monoclinic HfO$_{2}$ [P2$_{1}$/c], Y$_{Hf}$-Nb$_{Hf}$ associate, charge -1, spin 1/2, about C1 symmetry, nucleus: O with 3 Hf at 2.10 to 2.28 Å and 1 Nb at 2.22 Å, 2.22 Å from the atom with the most spin | hybrid DFT (HSE06) | ¹⁷O principal hyperfine coupling constant (smallest in magnitude): 2.90 MHz | intermediate-magnitude principal value of the ¹⁷O hyperfine tensor: 4.57 MHz | ¹⁷O HFC principal value A$_{ii}$ (greatest in magnitude): -6.09 MHz | core-polarisation term of the isotropic ¹⁷O HFCC: 1.21 MHz
MgO [Fm-3m], Al on Mg's site next to a vacancy of Mg, charge +1, spin 1, about C2v symmetry, nucleus: O with 6 Mg at 2.08 to 2.16 Å, 2.93 Å from the atom with the most spin, mean of 4 alike | hybrid DFT (HSE06) | ¹⁷O principal hyperfine coupling constant (smallest in magnitude): 1.47 MHz | intermediate-magnitude principal value of the ¹⁷O hyperfine tensor: 1.49 MHz | ¹⁷O HFC principal value A$_{ii}$ (greatest in magnitude): -6.49 MHz | core-polarisation term of the isotropic ¹⁷O HFCC: 2.13 MHz
cubic Y2O3 [Ia-3], Ge on Y's site next to a vacancy of Y, charge -1, spin 1/2, on the Y site with 6 O at a mean 2.28 Å and the Y site with 6 O at a mean 2.28 Å, about C1 symmetry, nucleus: O with 2 Y at 2.21 to 2.22 Å, with the most spin | hybrid DFT (HSE06) (remark: this charge is never the stable one) | ¹⁷O principal hyperfine coupling constant (smallest in magnitude): 90.4 MHz | intermediate-magnitude principal value of the ¹⁷O hyperfine tensor: 93.2 MHz | ¹⁷O HFC principal value A$_{ii}$ (greatest in magnitude): -294 MHz | core-polarisation term of the isotropic ¹⁷O HFCC: 110 MHz
baddeleyite (O$_{2}$Zr), Ti$_{Zr}$-Hf$_{Zr}$ associate, charge -1, spin 1/2, about C1 symmetry, nucleus: O with 2 Zr at 2.04 to 2.06 Å and 1 Ti at 2.06 Å, 2.06 Å from the atom with the most spin | hybrid DFT (HSE06) | ¹⁷O principal hyperfine coupling constant (smallest in magnitude): 0.65 MHz | intermediate-magnitude principal value of the ¹⁷O hyperfine tensor: 3.72 MHz | ¹⁷O HFC principal value A$_{ii}$ (greatest in magnitude): 4.17 MHz | core-polarisation term of the isotropic ¹⁷O HFCC: -1.00 MHz
hafnon (HfO$_{4}$Si), P$_{Si}$-N$_{O}$ associate, charge -1, spin 1/2, about C1 symmetry, nucleus: O with 1 P at 1.55 Å and 2 Hf at 2.24 Å, 2.24 Å from the atom with the most spin | hybrid DFT (HSE06) (remark: this charge is never the stable one) | ¹⁷O principal hyperfine coupling constant (smallest in magnitude): 5.86 MHz | intermediate-magnitude principal value of the ¹⁷O hyperfine tensor: 8.76 MHz | ¹⁷O HFC principal value A$_{ii}$ (greatest in magnitude): 9.38 MHz | core-polarisation term of the isotropic ¹⁷O HFCC: -0.04 MHz
bixbyite In$_{2}$O$_{3}$ [Ia$\bar{3}$], Te$_{O}$ center, charge +1, spin 1/2, about C1 symmetry, nucleus: O with 4 In at 2.17 to 2.26 Å, 3.51 Å from the atom with the most spin | hybrid DFT (HSE06) (remark: this charge is never the stable one) | ¹⁷O principal hyperfine coupling constant (smallest in magnitude): -26.4 MHz | intermediate-magnitude principal value of the ¹⁷O hyperfine tensor: -27.0 MHz | ¹⁷O HFC principal value A$_{ii}$ (greatest in magnitude): -43.8 MHz | core-polarisation term of the isotropic ¹⁷O HFCC: 4.03 MHz
alpha-Al$_{2}$O$_{3}$, Mg$_{Al}$-Cl$_{O}$ associate, charge +1, spin 1/2, about C1 symmetry, nucleus: O with 3 Al at 1.86 to 2.02 Å, with the most spin | hybrid DFT (HSE06) (remark: this charge is never the stable one) | ¹⁷O principal hyperfine coupling constant (smallest in magnitude): 54.1 MHz | intermediate-magnitude principal value of the ¹⁷O hyperfine tensor: 54.5 MHz | ¹⁷O HFC principal value A$_{ii}$ (greatest in magnitude): -263 MHz | core-polarisation term of the isotropic ¹⁷O HFCC: 89.2 MHz
beta-Ga$_{2}$O$_{3}$ [C2/m], Mg$_{Ga}$-Al$_{Ga}$ associate, charge +1, spin 1, on the Ga site with 6 O at a mean 2.00 Å and the Ga site with 6 O at a mean 2.00 Å, about C1 symmetry, nucleus: O with 2 Ga at 1.92 to 2.11 Å and 1 Mg at 2.14 Å, with the most spin | hybrid DFT (HSE06) | ¹⁷O principal hyperfine coupling constant (smallest in magnitude): 38.1 MHz | intermediate-magnitude principal value of the ¹⁷O hyperfine tensor: 39.1 MHz | ¹⁷O HFC principal value A$_{ii}$ (greatest in magnitude): -156 MHz | core-polarisation term of the isotropic ¹⁷O HFCC: 55.3 MHz
hexagonal GeO$_{2}$, Mg$_{Ge}$ center, charge +2, spin 2, about C1 symmetry, nucleus: O with 1 Ge at 1.82 Å and 1 Mg at 2.13 Å, 3.07 Å from the atom with the most spin, mean of 3 alike | hybrid DFT (HSE06) (remark: a lower, rearranged state exists; the ground state is unsure) | ¹⁷O principal hyperfine coupling constant (smallest in magnitude): 20.3 MHz | intermediate-magnitude principal value of the ¹⁷O hyperfine tensor: 21.8 MHz | ¹⁷O HFC principal value A$_{ii}$ (greatest in magnitude): -79.9 MHz | core-polarisation term of the isotropic ¹⁷O HFCC: 28.8 MHz
wurtzite OZn, V$_{Zn}$-Li$_{Zn}$ associate, charge -1, spin 1, about C1 symmetry, nucleus: O with 3 Zn at 2.00 to 2.02 Å, 3.68 Å from the atom with the most spin | hybrid DFT (HSE06) | ¹⁷O principal hyperfine coupling constant (smallest in magnitude): 35.5 MHz | intermediate-magnitude principal value of the ¹⁷O hyperfine tensor: 35.6 MHz | ¹⁷O HFC principal value A$_{ii}$ (greatest in magnitude): -154 MHz | core-polarisation term of the isotropic ¹⁷O HFCC: 54.4 MHz
alpha-quartz SiO2 [P3221], interstitial K, charge 0, spin 1/2, about C1 symmetry, nucleus: O with 2 Si at 1.60 to 1.62 Å, 3.32 Å from the atom with the most spin | hybrid DFT (HSE06) (remark: this charge is never the stable one) | ¹⁷O principal hyperfine coupling constant (smallest in magnitude): -6.66 MHz | intermediate-magnitude principal value of the ¹⁷O hyperfine tensor: -6.70 MHz | ¹⁷O HFC principal value A$_{ii}$ (greatest in magnitude): -9.03 MHz | core-polarisation term of the isotropic ¹⁷O HFCC: 0.27 MHz
InGaZnO4 [P2/m], N on O's site next to N on O's site, Ga and Zn ordered in rows, charge -1, spin 1/2, on the O site with 2 Ga and 2 Zn at a mean 2.03 Å and the O site with 2 Ga and 2 Zn at a mean 2.03 Å, about C1 symmetry, nucleus: O with 1 Ga at 1.84 Å and 2 Zn at 1.92 to 2.02 Å, 2.83 Å from the atom with the most spin | hybrid DFT (HSE06) | ¹⁷O principal hyperfine coupling constant (smallest in magnitude): -5.30 MHz | intermediate-magnitude principal value of the ¹⁷O hyperfine tensor: -5.44 MHz | ¹⁷O HFC principal value A$_{ii}$ (greatest in magnitude): -26.1 MHz | core-polarisation term of the isotropic ¹⁷O HFCC: 5.54 MHz
HfO$_{4}$Zr [Pc], H$_{i}$-Ga$_{Hf}$ associate, polar orthorhombic phase, Hf and Zr in alternate (001) planes, charge +1, spin 1/2, about C1 symmetry, nucleus: O with 2 Hf at 2.10 to 2.18 Å, 1 Zr at 2.25 Å and 1 O at 2.27 Å, 2.27 Å from the atom with the most spin | hybrid DFT (HSE06) (remark: a lower, rearranged state exists) | ¹⁷O principal hyperfine coupling constant (smallest in magnitude): 2.88 MHz | intermediate-magnitude principal value of the ¹⁷O hyperfine tensor: 4.15 MHz | ¹⁷O HFC principal value A$_{ii}$ (greatest in magnitude): -182 MHz | core-polarisation term of the isotropic ¹⁷O HFCC: 53.3 MHz
tetragonal O$_{3}$SrTi [I4/mcm], Re$_{Ti}$ center, charge 0, spin 3/2, about C4h symmetry, nucleus: O with 2 Ti at 1.93 to 1.98 Å and 3 Sr at 2.75 to 2.76 Å, 4.38 Å from the atom with the most spin, mean of 24 alike | hybrid DFT (HSE06) (remark: some of the distortion may be the host's own) | ¹⁷O principal hyperfine coupling constant (smallest in magnitude): 0.10 MHz | intermediate-magnitude principal value of the ¹⁷O hyperfine tensor: 0.11 MHz | ¹⁷O HFC principal value A$_{ii}$ (greatest in magnitude): -0.51 MHz | core-polarisation term of the isotropic ¹⁷O HFCC: 0.01 MHz